First-principles data

[optB88-vdW] MoReTe4 (Cm): enthalpy of formation = 0.05 eV atom⁻¹
[SevenNet-0 (machine-learned potential)] HfCo2Si2 (I4/mmm): enthalpy of formation = -0.80 eV atom⁻¹
[WC] NbVK₂O₆ (No. 225) (remark: doubtful: it includes the strain energy of another functional's geometry): enthalpy of formation = -2.38 eV atom⁻¹
[PBEsol] CdAuNd (No. 194): enthalpy of formation = -0.58 eV atom⁻¹
[PBEsol] MgZnGa4O8 (F-43m): enthalpy of formation = -2.04 eV atom⁻¹
[LDA] Cr₄InAuTe₈ (No. 216) (remark: doubtful: it includes the strain energy of another functional's geometry): enthalpy of formation = -0.04 eV atom⁻¹
[MACE-MPA-0 (machine-learned potential)] GeBiGa₃Te₇ (No. 156) (remark: doubtful: it includes the strain energy of another functional's geometry): enthalpy of formation = -0.19 eV atom⁻¹
[PBE+U] BiGdBa₂O₆ (No. 225): enthalpy of formation = -2.80 eV atom⁻¹